First-principles data

Task: estimate the PET-OMat-S (machine-learned potential) result for ordered KSbS0.5Te0.5Se (P1, triclinic).
Answer: shear modulus (Hill average) 6.92 GPa, Young's modulus (Hill average) 17.57 GPa, highest zone-centre vibration of the computed cell 317.1 cm⁻¹, energy of mixing from K2Sb2SSe3 and K2Sb2STe3 in the P1 structure -0.811 meV/atom, Poisson's ratio (Hill average) 0.269 and longitudinal speed of sound in a polycrystal 2.436 km/s